With r²SCAN, we obtain for Co4Si3Ge (R3) a ΔH_mix relative to CoSi (P213) and CoGe (P213) of 20.84 meV atom⁻¹.